Computed values

[OFR2] SrPtAl₂ (space group P2₁/m): density of states N(E) averaged over approximately EF ± 0.4 eV = 0.461 states/eV per atom